First-principles data

PBEsol gives Al<sub>4</sub>Ga<sub>2</sub>PN<sub>5</sub> in C2 a largest normal-mode wavenumber at the simulation cell's Brillouin-zone center of 686.8 cm-1. PET-OMat-S (machine-learned potential) gives Au<sub>3</sub>Ag<sub>2</sub>BiIn<sub>2</sub> in Fmmm a largest normal-mode wavenumber at the simulation cell's Brillouin-zone center of 138.6 cm-1. MACE-MPA-0 (machine-learned potential) predicts that SnPb2STeSe in #63 has a largest normal-mode wavenumber at the simulation cell's Brillouin-zone center of 197.8 cm-1. PBEsol predicts that Sr<sub>2</sub>HfZrO<sub>6</sub> in Fm-3m has a largest normal-mode wavenumber at the simulation cell's Brillouin-zone center of 863.1 cm-1. PET-MAD-S 1.6+D3(BJ) (machine-learned potential) gives Sn2PbCd2S5 in C2/m a largest normal-mode wavenumber at the simulation cell's Brillouin-zone center of 252.1 cm-1. PBEsol predicts that BaCaMgMoO<sub>6</sub> in F-43m has a largest normal-mode wavenumber at the simulation cell's Brillouin-zone center of 818.5 cm-1. MACE-MPA-0 (machine-learned potential) predicts that Sr<sub>3</sub>IrO<sub>6</sub> in C2/m has a largest normal-mode wavenumber at the simulation cell's Brillouin-zone center of 681.4 cm-1. PET-OMat-S (machine-learned potential) predicts that CsRbAg<sub>2</sub>Br<sub>6</sub> in I-4m2 has a largest normal-mode wavenumber at the simulation cell's Brillouin-zone center of 208.7 cm-1 and a mixing energy relative to RbAgBr<sub>3</sub> and CsAgBr<sub>3</sub> in the I4/m structure of 2.077 meV/atom. MACE-MPA-0 (machine-learned potential) gives Ca<sub>3</sub>MgSO<sub>3</sub> in Amm2 a largest normal-mode wavenumber at the simulation cell's Brillouin-zone center of 414.2 cm-1. MACE-MPA-0+D3(BJ) (machine-learned potential) predicts that AlBiTaNbO8 in P2 has a largest normal-mode wavenumber at the simulation cell's Brillouin-zone center of 782.6 cm-1. LDA+U predicts that RbKNaCuF<sub>6</sub> in F-43m has a largest normal-mode wavenumber at the simulation cell's Brillouin-zone center of 542.4 cm-1 and a largest atomic spin magnetic moment of 1.115 μB. PET-OMat-S (machine-learned potential) gives InGaS<sub>2</sub> in I4/mcm a largest normal-mode wavenumber at the simulation cell's Brillouin-zone center of 359.8 cm-1. PET-OMAD-S (machine-learned potential) gives Pd<sub>4</sub>Se in Fdd2 a largest normal-mode wavenumber at the simulation cell's Brillouin-zone center of 248.1 cm-1. PET-OMAD-S (machine-learned potential) gives Cs<sub>2</sub>Cu<sub>2</sub>Cd<sub>2</sub>SeS<sub>3</sub> in Cm a largest normal-mode wavenumber at the simulation cell's Brillouin-zone center of 390.4 cm-1. PET-MAD-S 1.6 (machine-learned potential) gives Ca2Ag3Au5P4 in Pm a largest normal-mode wavenumber at the simulation cell's Brillouin-zone center of 310.2 cm-1. SevenNet-0 (machine-learned potential) predicts that K<sub>4</sub>AgAu<sub>3</sub>C<sub>8</sub> in Fmmm has a largest normal-mode wavenumber at the simulation cell's Brillouin-zone center of 2008 cm-1 and a mixing energy relative to KAgC<sub>2</sub> and KAuC<sub>2</sub> in the P42/mmc structure of -1.157 meV/atom.